Simulation summary

Q: What does PBEsol give for NpAs$_2$ (P4/nmm, tetragonal)?
A: The DOS within ~0.4 eV of E$_F$ is 1.927 states/eV per atom, the DOS spin polarization near E$_F$ is 78.57 % and the largest local magnetic moment (spin contribution) is 2.795 Bohr magnetons.
Experimentally, it has an ordered moment of 1.45 μB (single crystal, for Np, ferromagnetic phase below 18 K, moments along c, neutron diffraction).

Task: estimate the PBEsol result for Ti$_3$NbGe$_5$Si$_3$ (P2, monoclinic).
Answer: DOS within ~0.4 eV of E$_F$ 0.309 states/eV per atom

Q: What does PBEsol give for Re substituting for Cd in CdSe (Fm-3m) (1 in 16) (remark: doubtful: the moment doesn't fit the electron count, so bands are partly filled on this k-mesh)?
A: The DOS within ~0.4 eV of E$_F$ is 0.201 states/eV per atom, the DOS spin polarization near E$_F$ is -37.13 %, the total spin moment per cell is 2.436 Bohr magnetons and the largest local magnetic moment (spin contribution) is 1.544 Bohr magnetons.

Task: estimate the HISS result for a neutral Ir-on-Pt antisite in W2Ir9Pt (P4/mmm) (48-atom cell).
Answer: DOS within ~0.4 eV of E$_F$ 0.407 states/eV per atom

Q: What does r²SCAN+rVV10 give for Co2Ru4Ge2Si (Amm2)?
A: The DOS within ~0.4 eV of E$_F$ is 0.742 states/eV per atom, the DOS spin polarization near E$_F$ is -30.80 % and the largest local magnetic moment (spin contribution) is 1.975 Bohr magnetons.

Q: What does r2SCAN give for the neutral argon interstitial in LaRhGa$_6$ (P4/mmm, tetragonal) (32-atom cell)?
A: The DOS within ~0.4 eV of E$_F$ is 0.298 states/eV per atom.

Task: estimate the HSE06 result for a neutral sulfur vacancy in HfZrCS (R3m, rhombohedral) (28-atom cell).
Answer: DOS within ~0.4 eV of E$_F$ 0.175 states/eV per atom

Q: What does PBEsol give for a substitutional lithium impurity at the silver site in LaAu$_4$AgGa$_2$ (R-3m, rhombohedral) (1 in 4) (remark: doubtful)?
A: The DOS within ~0.4 eV of E$_F$ is 0.356 states/eV per atom.

Task: estimate the r2SCAN result for a neutral carbon vacancy in Sc$_6$C$_2$PSe$_3$ (P-1, triclinic) (36-atom cell).
Answer: DOS within ~0.4 eV of E$_F$ 0.304 states/eV per atom

Task: estimate the HSE06 result for a substitutional copper impurity at the nickel site in Zr$_2$NiGe$_2$ (C2/m, monoclinic) (1 in 6).
Answer: DOS within ~0.4 eV of E$_F$ 0.385 states/eV per atom

Q: What does LDA give for a substitutional niobium impurity at the platinum site in 1T-PtTe$_2$ (16.7% Nb) (remark: doubtful: it relaxed to a cell whose proportions differ from the given one's by over 8%)?
A: The DOS within ~0.4 eV of E$_F$ is 0.410 states/eV per atom.

Q: What does MGGAC give for a neutral antimony vacancy (4-fold site) in Ca$_3$Ni$_2$Zn$_2$Sb$_4$ (P-3m1, trigonal) (33-atom cell)?
A: The DOS within ~0.4 eV of E$_F$ is 0.465 states/eV per atom.

Task: estimate the optB86b-vdW result for a neutral hafnium-on-titanium antisite (site 1 of 4) in ordered Hf$_{0.5}$Ti$_{4.5}$Ge$_3$ (P312, trigonal) (32-atom cell).
Answer: DOS within ~0.4 eV of E$_F$ 0.759 states/eV per atom

Q: What does AM05 give for the neutral hydrogen interstitial in FeNi$_2$ (P-62m, hexagonal) (27-atom cell)?
A: The DOS within ~0.4 eV of E$_F$ is 0.954 states/eV per atom, the DOS spin polarization near E$_F$ is -42.15 %, the total spin moment per cell is 34.45 Bohr magnetons and the largest local magnetic moment (spin contribution) is 2.647 Bohr magnetons.

Q: What does r2SCAN give for a substitutional silicon dopant (12-fold site) in W (Pm-3n, cubic) (1 in 32)?
A: The DOS within ~0.4 eV of E$_F$ is 0.449 states/eV per atom.

Q: What does PBEsol give for a neutral iron vacancy in FeBiO$_4$ (Cmmm, orthorhombic) (24-atom cell)?
A: The DOS within ~0.4 eV of E$_F$ is 0.307 states/eV per atom, the DOS spin polarization near E$_F$ is -20.51 %, the total spin moment per cell is 9.612 Bohr magnetons and the largest local magnetic moment (spin contribution) is 2.866 Bohr magnetons.

Task: estimate the LDA result for TaNb$_2$WMo$_4$ (P2/m, monoclinic).
Answer: DOS within ~0.4 eV of E$_F$ 0.545 states/eV per atom and ΔH$_{mix}$ relative to TaNb$_3$Mo$_4$ (P2/m) and TaW$_3$Mo$_4$ (P2/m) -10.41 meV/atom

Q: What does PBEsol give for TaNbCo (Fmmm)?
A: The DOS within ~0.4 eV of E$_F$ is 0.963 states/eV per atom.

Q: What does HSE06 give for a substitutional cadmium impurity at the iridium site in IrAl$_3$ (P6$_3$/mmc, hexagonal) (12.5% Cd)?
A: The DOS within ~0.4 eV of E$_F$ is 0.236 states/eV per atom.

Task: estimate the N12 result for FeSi-type PdAl.
Answer: DOS within ~0.4 eV of E$_F$ 0.278 states/eV per atom

Q: What does PBEsol give for a neutral Fe-on-Ni antisite in FePtPdNi (I-4m2) (32-atom cell)?
A: The DOS within ~0.4 eV of E$_F$ is 1.008 states/eV per atom, the DOS spin polarization near E$_F$ is -34.01 %, the total spin moment per cell is 36.55 Bohr magnetons and the largest local magnetic moment (spin contribution) is 3.119 Bohr magnetons.

Task: estimate the HSE06 result for a neutral aluminum-on-nickel antisite in Heusler HfNi$_2$Al (32-atom cell).
Answer: DOS within ~0.4 eV of E$_F$ 0.465 states/eV per atom

Q: What does HSEsol give for a Se(N) center in Mg3AuN (Pm-3m) (1 of 8 replaced)?
A: The DOS within ~0.4 eV of E$_F$ is 0.268 states/eV per atom.

Q: What does HSE06 give for WNbVCrC$_3$ (Pm, monoclinic)?
A: The DOS within ~0.4 eV of E$_F$ is 0.396 states/eV per atom.

Q: What does HSE06 give for a neutral native carbon interstitial in Hf$_3$Nb$_3$TiC$_7$ (Cm, monoclinic) (42-atom cell)?
A: The DOS within ~0.4 eV of E$_F$ is 0.202 states/eV per atom.

Task: estimate the rev-vdW-DF2 result for Hf4Zr3N8 (C2/m).
Answer: DOS within ~0.4 eV of E$_F$ 0.202 states/eV per atom

Task: estimate the M06-SX result for a substitutional antimony impurity at the hafnium site in rock-salt HfN (Fm-3m, cubic) (1 in 27).
Answer: DOS within ~0.4 eV of E$_F$ 0.218 states/eV per atom

Q: What does r2SCAN give for a neutral zirconium vacancy (14-fold site) in Zr$_6$IrTe$_2$ (P31m, trigonal) (27-atom cell)?
A: The DOS within ~0.4 eV of E$_F$ is 0.704 states/eV per atom.

Task: estimate the HSE06 result for a neutral aluminum-on-tantalum antisite (site 2 of 3) in Zr$_3$Ta$_3$Al$_2$C$_4$ (P3m1, trigonal) (36-atom cell).
Answer: DOS within ~0.4 eV of E$_F$ 0.267 states/eV per atom

Q: What does PBEsol give for Mn2FeB2 (P4/mbm)?
A: The DOS within ~0.4 eV of E$_F$ is 0.829 states/eV per atom, the DOS spin polarization near E$_F$ is 13.53 % and the largest local magnetic moment (spin contribution) is 1.574 Bohr magnetons.

Task: estimate the r2SCAN result for AuAg$_8$In$_3$ (P3m1, trigonal) (remark: doubtful).
Answer: DOS within ~0.4 eV of E$_F$ 0.233 states/eV per atom

Task: estimate the HSE06 result for a neutral rhodium vacancy (site 2 of 3) in Sr$_2$Rh$_4$InAs$_3$ (P-4m2, tetragonal) (30-atom cell).
Answer: DOS within ~0.4 eV of E$_F$ 0.443 states/eV per atom